Task: estimate the BEEF-vdW result for hexagonal BiIn2Ni3 (P-6m2).
Answer: V/N 18.9 Å³ per atom